* Y3Pd4P4 (space group Immm): r2SCAN states at the Fermi level per eV per atom of its element (Y 4d) 0.31, states at the Fermi level per eV per atom of its element (Pd 4d) 0.34, states at the Fermi level per eV per atom of its element (P 3p) 0.42
* Pt2Te4Cl (space group R-3m): r²SCAN+rVV10 plasma frequency 3.18 eV, rms Fermi velocity 6.29 ×10⁵ m/s, resistivity times mean free path 31.8 ×10⁻¹⁶ Ω m², lowest plasma frequency 2.35 eV, highest plasma frequency 3.52 eV, resistivity times mean free path along best axis 26.2 ×10⁻¹⁶ Ω m²
* RhPt2Sn4 (space group R-3m): r2SCAN nearest neighbours (Pt–Sn) 2.65 Å, nearest neighbours (Rh–Sn) 2.74 Å
* Zr4CuAl (space group P4/mcc): r2SCAN bulk modulus 105 GPa